* (110)-oriented eta-Mn3N2 surface, terminated by Mn3N2 over Mn3N2: r²SCAN workfunction 3.54 eV
* (10-12)-oriented CoAs2O6 surface (space group #162), terminated by O over As: r2SCAN+U out-of-plane displacement of outer oxygen atoms (positive away from the slab centre) 0.10 Å
* CaMgGe (space group #62), substitutional La impurity at the Ca site (LaCa): HSE (remark: further charges may be stable) (+/0) CTL above the VBM 0.28 eV, (+/0) CTL below the CBM 0.01 eV
* (110)-oriented Mn23C6 surface (space group #225), terminated by Mn9C2 over 5 Mn and C: r²SCAN workfunction 4.03 eV
* CaMg2Bi2 (space group #164), Bi self-interstitial (Bi_i), at the defect's most favorable μ limit: r2SCAN+rVV10 with HSE06 band edges (remark: further charges may be stable) energy of formation for net charge +3 with the electron chemical potential at the VBM 2.03 eV, energy of formation for net charge +2 with the electron chemical potential at the VBM 2.11 eV, energy of formation for net charge +1 with the electron chemical potential at the VBM 2.33 eV, energy of formation for net charge -1 with the electron chemical potential at the VBM 3.34 eV, energy of formation for net charge -2 with the electron chemical potential at the VBM 4.80 eV, energy of formation for net charge -3 with the electron chemical potential at the VBM 6.16 eV
* Mg2GeSe4 (space group Pnma), interstitial Se: r2SCAN with HSE06 band edges (remark: further charges may be stable) unpaired-spin count for q = +2 0.00, unpaired-spin count for q = +1 1, unpaired-spin count for q = 0 0.00, unpaired-spin count for q = -2 0.00
* Ba3TiS5 (space group #140), neutral Ti monovacancy (VTi), Ti-rich chemical potentials: r2SCAN+rVV10 Δμ_tot 0.0 μB
* BaPdTe (space group I41md), Te vacancy, in the growth that favours it most: r2SCAN+rVV10 with HSE06 band edges ΔHf (EF = E_VBM + Eg/2) 1.58 eV
* (001)-oriented tetragonal CsAuI3 perovskite surface (space group #139), terminated by half a layer of Cs over I, from the bulk band edges: HSE E_vac − E_CBM 4.26 eV
* Zn0.886Hg0.114Se (space group #216), randomly substituted solid solution: r2SCAN+rVV10 cell volume per atom 23.1 Å³ per atom
* (10-11)-oriented Cs3Nb2Cl9 surface (space group #194), terminated by Cl over Cs: r2SCAN+rVV10 specific surface energy 0.25 J/m²
* bulk 2H-WS2, interstitial Cu diffusion, charge state +1: RPA+ on HSE06's orbitals (remark: The program warned of gap_may_close; this method missed its lab check) migration energy within the (0 0 1) plane 0.36 eV
* SnP2Se3S3 (space group #146): r2SCAN+rVV10 energy per unit area required to peel a layer from the bulk 16.1 meV Å⁻², layer exfoliation energy (ΔE_exf) 60 meV atom⁻¹, electrostatic potential step across the monolayer 0.28 eV
* RhTe6I3 (space group #167), substitutional O impurity at the I site (OI): r2SCAN+rVV10 with HSE06 band edges (remark: further charges may be stable) (0/-) CTL above the VBM 0.39 eV, (0/-) CTL below the CBM 1.04 eV
* beta-Si3N4 (space group #176), Pt interstitial defect (Pt_i): DD-RSH-CAM (remark: further charges may be stable) ZPL position for electron capture by a center of charge +1 4.26 eV, structural relaxation energy after a defect of charge +1 captures an electron 1.39 eV, average phonon energy for electron capture in charge state +1 59 meV, classical nonradiative multiphonon (NMP) barrier for electron capture in charge state +1 1.49 eV, vertical emission energy for radiative electron capture by the +1 state 2.88 eV, emission bandwidth at room temperature for electron capture by a center of charge +1 0.75 eV
* SrMg3SiN4 (space group #88), H interstitial defect (H_i), at the defect's most favorable μ limit: r2SCAN with HSE06 band edges energy of formation for net charge +1 with the electron chemical potential at the VBM -0.90 eV, energy of formation for net charge -1 with the electron chemical potential at the VBM 4.64 eV, energy of formation for net charge -2 with the electron chemical potential at the VBM 8.44 eV, energy of formation for net charge -3 with the electron chemical potential at the VBM 12.66 eV